{"compound": "cubic Ba2CePtO6", "space_group": "Fm-3m", "method": "r²SCAN", "r2SCAN gap without the coupling [eV]": 1.63}
{"compound": "tetragonal BaPt2Se3", "space_group": "P4_12_12", "method": "r²SCAN", "r2SCAN gap without the coupling [eV]": 1.11}
{"compound": "2H-LiNbSe2", "space_group": "P63/mmc", "method": "r²SCAN", "r2SCAN gap without the coupling [eV]": 0.74}
{"compound": "orthorhombic Sr5Al2As6", "space_group": "Pbam", "method": "r²SCAN", "r2SCAN gap without the coupling [eV]": 0.52}
{"compound": "C13H16N2O6", "space_group": "P-1", "method": "r²SCAN", "r2SCAN gap without the coupling [eV]": 3.38}
{"compound": "orthorhombic NaAgMgBr4", "space_group": "Imma", "method": "r²SCAN", "r2SCAN gap without the coupling [eV]": 3.20}
{"compound": "rhombohedral Cs2PbTa6Cl18", "space_group": "R-3", "method": "r²SCAN", "r2SCAN gap without the coupling [eV]": 1.54}
{"compound": "Cs2AcIO6", "space_group": "R-3m", "method": "r²SCAN", "r2SCAN gap without the coupling [eV]": 2.97}
{"compound": "C18H30O2", "space_group": "P-1", "method": "r²SCAN", "r2SCAN gap without the coupling [eV]": 3.59}
{"compound": "Na2CdTiO4", "space_group": "I-4", "method": "r²SCAN", "r2SCAN gap without the coupling [eV]": 3.29}
{"compound": "calcium carbonate-IIIb", "method": "r²SCAN", "r2SCAN gap without the coupling [eV]": 5.75}
{"compound": "hexagonal silicon pyrophosphate (SiP2O7)", "space_group": "P6_3/m", "method": "r²SCAN", "r2SCAN gap without the coupling [eV]": 6.98}